DFT results

| Compound | Space group | System | Functional | Remark | Result |
|---|---|---|---|---|---|
| Cd2ZnS2Te | P3m1 | - | HSE06 | - | computed minimum direct band gap 0.549 eV |
| AgCd2AlO4 | I-42m | - | PET-OMat-S (machine-learned potential) | - | arithmetic mean of the Voigt and Reuss shear moduli 23.00 GPa; aggregate Young's modulus Y (VRH) 64.06 GPa; C11 127.4 GPa; C12 97.34 GPa; C13 88.88 GPa; C33 104.1 GPa |
| Rb2ZnGeS4 | I-42m | - | PET-OMAD-S (machine-learned potential) | - | formation energy -0.89 eV per atom |
| BaSrIn2Al2 | P4mm | - | HSE12 | - | mean atomic volume 30.0 Å3/atom |
| MoTi5N6 | P4/mmm | - | GFN1-xTB (tight binding) | - | C11 323.3 GPa; C12 191.7 GPa; C13 143.6 GPa; C33 352.4 GPa; C44 -111.8 GPa |
| ZrTiP2O | C2/m | - | PBEsol | - | electronic DOS in a window of about ±0.2 eV centered on the Fermi energy 0.187 states/eV per atom |
| Ca3AlO | Pm-3m | under uniaxial strain of -1% in the [110] direction | PBEsol | doubtful: the k-mesh, or the interpolation on it, may be too coarse | mean atomic volume 21.8 Å3/atom |
| ordered In0.125Ga0.375Al0.5P | R3m | - | PBEsol | - | lowest zone-center optical phonon frequency (negative if imaginary) 37.40 cm^-1; direction-averaged optical dielectric constant 9.482; lattice thermal conductivity at 300 K, averaged over x, y and z 28.60 W m⁻¹ K⁻¹; lattice thermal conductivity perpendicular to the c axis at 300 K 34.73 W m⁻¹ K⁻¹; average κL at 300 K (isotopically pure) 29.02 W m⁻¹ K⁻¹; long-wavelength refractive index n∞ averaged over polarisation directions 3.079 |
| TaSi4C5 | P3m1 | - | OFR2 | - | electronic DOS in a window of about ±0.2 eV centered on the Fermi energy 0.269 states/eV per atom |
| CaZrIr2 | P4/mmm | under biaxial strain of -3% in the (001) plane | HSE06 | - | mean atomic volume 18.0 Å3/atom |
| MoPt2-type WPt2 | - | - | r2SCAN | - | longest center-to-vertex distance in the W coordination polyhedron 2.795 Å |
| NaAg4Cl5 | I4/mmm | - | r2SCAN+D4 | - | mean atomic volume 21.1 Å3/atom |
| RhPtAs | F-43m | - | HSE06 | - | electronic DOS in a window of about ±0.2 eV centered on the Fermi energy 0.457 states/eV per atom; average vF 4.242 10⁵ m/s |
| SiBiTe3 | P-31m | - | LDA | - | compression modulus 27 GPa |
| Ba2ScSbO6 | Fm-3m | +2.25% biaxial strain in the (001) plane, other dimensions held | N12 | - | lowest zone-center optical phonon frequency (negative if imaginary) 100.3 cm^-1; direction-averaged optical dielectric constant 4.432; long-wavelength refractive index n∞ averaged over polarisation directions 2.105; refractive index difference ne − no 0.006 |
| ScSbNi2O6 | R3 | -1.5% biaxial strain parallel to (11-20), zero out-of-plane strain | r2SCAN | not the ground state | magnetic moment per atom 0.40 μB per atom |
| RbTlPdF3Br | Pm | - | GAM | - | mean atomic volume 24.1 Å3/atom |
| Mg2ZrCu4Ge | P4/mmm | - | SevenNet-0 (machine-learned potential) | - | C44 34.93 GPa; Poisson's ratio from the Hill-averaged bulk and shear moduli 0.374; isotropic aggregate VP 4.464 km s⁻¹; isotropic aggregate VS 2.004 km s⁻¹; θD from elastic constants 269.1 K |
| Na2LaScSeS3 | Pm | under biaxial strain of +2% in the (010) plane | WC | - | strain energy 5.188 meV per atom; mean in-plane stress (negative in compression) 1.723 GPa |
| HgCd2S3 | I-4m2 | - | PET-OMAD-S (machine-learned potential) | - | mean atomic volume 24.9 Å3/atom |
| Nb2S5 | C2/m | - | PBEsol | - | θD from elastic constants 230.8 K |
| BaSrBiSbO6 | Cm | - | LDA | doubtful | mh* (harmonic average over directions) 1.253 m0 |
| Na2Be2AsP | C2/m | - | PET-MAD-S 1.6+D3(BJ) (machine-learned potential) | - | arithmetic mean of the Voigt and Reuss shear moduli 41.67 GPa; aggregate Young's modulus Y (VRH) 97.60 GPa; highest zone-center phonon frequency of the computed cell 653.4 cm^-1; ΔH_mix relative to NaBeP (P63/mmc) and NaBeAs (P63/mmc) 2.736 meV per atom; Poisson's ratio from the Hill-averaged bulk and shear moduli 0.171; isotropic aggregate VP 6.210 km s⁻¹ |
| Ag2GeS2Te | Imm2 | - | r2SCAN | - | mean atomic volume 25.3 Å3/atom |